InGaZnO<sub>4</sub> (amorphous, quench rate = 270 K/ps), O atom (bonded to 2 In and 2 Zn; 3.80 Å from the defect) at an O vacancy (charge +2; the missing O was bonded to 1 In, 1 Ga and 1 Zn; nearest metals In at 2.6 Å, Zn at 2.7 Å, Zn at 2.8 Å, Ga at 2.9 Å and In at 3.1 Å); r2SCAN (remark: not checked against measurements; a learned potential made the glass; includes a lasting rearrangement of the glass; without the cell's charged background, about 0.2 eV higher per unit of positive charge; with the core hole its sign may differ); O 1s BE shift (initial state only) vs. mean O BE of the defect-free film: 0.56 eV; ΔE<sub>B</sub>(O 1s, initial state) with respect to the same site in the defect-free cell: 0.48 eV
W (110), bare, reaction aniline → NHPh* + H* (by N-H scission), 1.13 nm² surface unit cell; rev-vdW-DF2//r2SCAN+rVV10 (remark: not checked against measurements); adsorbed-product state energy with respect to the isolated reactants (with annealing of the surface): -3.40 eV
bare wurtzite ZnO(10-10) surface, Cl atom (in Cl2Hf; bonded to Hf, and to Zn of the surface; one of 2 alike) of the adsorbed product of the step HfCl3* → HfCl2* + Cl* (earlier: HfCl4 dissociates at its bond to Cl), surface coverage 0.75 nm⁻²; r2SCAN ΔSCF on r2SCAN+rVV10 geometries (remark: not checked against measurements; the product may have lower forms); ΔBE(Cl 2p3/2) vs. Cl bonded to Hf in HfCl<sub>4</sub>(g): -2.04 eV; Cl 2p3/2 initial-state shift vs. Hf-bound Cl in HfCl<sub>4</sub>(g): -0.75 eV; final-state contribution to the Cl 2p3/2 core-level shift relative to Cl bonded to Hf in gas-phase HfCl<sub>4</sub>: -1.29 eV
the reaction NH2* → NH* + H* on Ru(0001) precovered with 9.8 NH per nm², 1.02 nm² cell; harmonic transition-state theory on optB88-vdW//rev-vdW-DF2 (remark: the same calculation in rev-vdW-DF2 missed its lab check on clean surfaces' barriers; the layer rearranges into a higher form than its reference, and a lower one may exist; the barrier may be too high, as the path starts above the reactants' lowest state); log10 k<sub>fwd</sub> (s⁻¹) at 200 °C: 1.5; log10 k<sub>fwd</sub> (s⁻¹) at 300 °C: 3.5; log10 k<sub>fwd</sub> (s⁻¹) at 400 °C: 5.0
pair of neutral Al and Kr atoms in vacuum, lowest-energy state found, classical scattering from the repulsive branch, as a function of c.m. collision energy; scalar-relativistic ωB97M-V (remark: not checked against measurements); MTCS at 100 eV: 3.80 Å²; MTCS at 300 eV: 2.06 Å²; MTCS at 1000 eV: 1.00 Å²; MTCS at 3000 eV: 0.457 Å²
aqueous-phase silicon–oxygen bond scission by HF<sub>2</sub>⁻ in silicon oxynitride modeled as the Si(NHSiH<sub>3</sub>)<sub>2</sub>(OH)-OSiH<sub>3</sub> cluster, 3 extra explicit H2O, [etchant] = 1 M, associative pathway; ωB97M-V/C-PCM//B3LYP-D4 (remark: this method missed its lab check); ΔG<sub>RC</sub> relative to isolated reactants (T = 25 °C): 22.6 kJ mol⁻¹; G(TS1) − G(separated reactants) for Si–F formation at 25 °C: 47.5 kJ mol⁻¹; Gibbs energy of the addition intermediate at 25 °C measured from the isolated reactants: 31.8 kJ mol⁻¹; Gibbs free energy of TS2 (Si–O bond cleavage with H transfer) relative to the separated reactants at 25 °C: 51.9 kJ mol⁻¹; free energy of the product complex with respect to the isolated reactants at 25 °C: 11.2 kJ mol⁻¹
formation of [TaF(OH)<sub>5</sub>]⁻ and H<sub>2</sub>O from [TaO(OH)<sub>4</sub>(H<sub>2</sub>O)]⁻ and HF in aqueous media; r2SCAN-D4/SMD//B3LYP-D4 with no outer waters (remark: not checked against measurements, and ωB97M-V/SMD's mean absolute error on binding constants is 8.1 log units); logarithmic equilibrium constant log K at 25 °C: 12.4
a free-standing (011) film of 8 cation layers cut from monoclinic (P21/c) Hf0.5Zr0.5O2, Hf and Zr in alternate planes, at -1.5% biaxial strain, bare; PBEsol on r2SCAN+rVV10 geometries (remark: not checked against measurements); specific surface energy (mean of both faces, relative to the equally strained crystal): 1.58 J m-2; excess energy over the strain-free bulk monoclinic polymorph (P21/c): 465.2 meV per cation; energy of the equally strained parent crystal relative to the unstrained bulk monoclinic (P21/c) phase: 14.8 meV per cation; abs(E<sub>vac</sub>(top face) − E<sub>vac</sub>(bottom face)): 0.11 eV
C/Ir(111) adlayer system with atomic C, 1.03 nm² surface supercell; rev-vdW-DF2 (remark: a forced packing, past saturation); adsorbate formation energy averaged over the layer, 15.5 nm⁻², with chemical potentials set by CH<sub>4</sub>(g) and H<sub>2</sub>(g): 3.20 eV
gas-phase dissociative ionization e⁻ + RuMe(CO)2 → Ru(CO)2 + CH3⁺ + 2 e⁻; PBE0-D3(BJ)//ωB97X-D3(BJ) (remark: not checked against measurements); thermochemical threshold E<sub>th</sub>(0 K): 12.23 eV
bixbyite In<sub>2</sub>O<sub>3</sub> (Ia-3), (H<sub>i</sub>–N<sub>O</sub>) defect complex, charge +1, spin 1/2, about C1 symmetry, nucleus: H with 1 O at 0.98 Å, part of the defect, 3.83 Å from the atom with the most spin; HSE06 (remark: this charge is never the stable one); ¹H Fermi contact coupling: -0.52 MHz; ¹H anisotropic hyperfine constant b (A∥ = a + 2b): 1.11 MHz; Voronoi spin population of the atom: 0.000 electrons
alpha-Al<sub>2</sub>O<sub>3</sub>, point defect Rh<sub>i</sub>, M<sub>tot</sub> = 0 μ_B at q = +3, M<sub>tot</sub> = 1 μ_B at q = +2, metastable state at q = +2; r2SCAN (remark: such values missed their lab check); emission bandwidth at 0 K for electron capture by a center of charge +3: 0.77 eV; free-to-bound emission linewidth at 0 K (hole capture in charge state +2): 0.76 eV